Simulation summary

| Formula | Space group | System | Theory | Remark | Result | observed |
|---|---|---|---|---|---|---|
| (100) orthorhombic zinc silicon nitride surface | No. 33 | 10.5 Å film | PBE+D3(BJ) | - | ionization energy 5.53 eV | - |
| Ti4C3N | No. 221 | - | DFT (LDA) | - | bulk modulus 301 GPa | - |
| (100) Cu3In2AlO6 surface | No. 12 | 7.0 Å film | revPBE+D3(BJ) | - | electron affinity 5.34 eV | - |
| AsPTe3 | C2/m | sheet, 2 layers | HSE06@PBE | - | calculated smallest direct gap 0.896 eV | - |
| SrTaNO2 | Pmc21 | (010) surface, 23.0 Å film | DFT (r2SCAN) | doubtful: it includes the strain energy of another functional's geometry | surface energy 1.90 J/m2 | - |
| (11-20) Si2CGe surface | No. 156 | 6.9 Å film | DFT (PBE) | - | electron affinity 4.29 eV | - |
| zircon thorium orthogermanate | - | - | DFT (PBEsol) | - | bulk modulus 166 GPa | bulk modulus = 186 GPa (zircon) |
| (100) Ti2Mo2CN surface | No. 44 | 8.4 Å film | DFT (PBEsol) | - | density of states within about 0.2 eV of the Fermi level 0.860 states/eV per atom | - |